Calculated properties

## beta-Si3N4 (space group P63/m), O on N's site next to P on Si's site, charge -1, spin 1/2, on the N site with 3 Si at a mean 1.73 Å, about C1 symmetry, nucleus: N with 3 Si at 1.72 to 1.74 Å, 3.03 Å from the atom with the most spin
DD-PBE0 on HSE06 geometries results
remark: this charge is never the stable one
isotropic ¹⁴N hyperfine coupling a: 4.74 MHz
axial ¹⁴N hyperfine coupling b (A∥ = a + 2b): 1.78 MHz
quadrupole coupling eQVzz/h of ¹⁴N: -2.46 MHz
net spin on the atom (in its Voronoi cell): 0.043 electrons